r2SCAN+D3(BJ)-ATM+SOC predicts that Fr2Cs3RbH6 (space group Cm) (remark: doubtful) has a me* of 0.45 mₑ. DFT-r2SCAN gives CsBaHgSb (space group F-43m) a me* of 0.21 mₑ. HSE06+BSE gives ZnCN2 (space group R-3m) (-0.8% biaxial strain in the (11-20) plane) a refractive index at λ = 589 nm from the Bethe–Salpeter equation of 2.252. SevenNet-l3i5 (machine-learned potential) predicts that Hf2ZrN (space group Immm) (remark: without LO-TO splitting) has a top zone-centre optical mode of 468 cm^-1. DFT (LDA) gives Zn5SSe4 (space group I-4m2) a harmonic average of the effective mass of holes over crystal directions of 0.251 mₑ. DFT-PBEsol gives LiAuMoO4 (space group I-4) a me* of 0.83 mₑ. revTPSS gives Al2SiS (space group I-42d) (remark: doubtful: it includes the strain energy of another functional's geometry) a formation energy per atom of -0.33 eV atom⁻¹. WC gives NaIn2GaI4 (space group P2/m) ([001] axis strained by +1.5%, remaining dimensions unchanged) a computed minimum vertical band gap of 1.367 eV. AM05 predicts that ZnBiP (space group I2_12_12_1) has a formation energy per atom of 0.07 eV atom⁻¹. DSH predicts that AgZn2I5 (space group P1) (at 3 GPa) has a computed Eg of 3.85 eV. GAM gives Pb4Se2TeS (space group Cm) a formation energy per atom of -0.41 eV atom⁻¹. DFT-HSE06 gives IrCo4 (space group R-3m) a density of states within about 0.2 eV of the Fermi energy of 0.426 states/eV per atom, a spin polarization near EF of -48.58 % and a maximum local spin moment of 2.166 Bohr magnetons.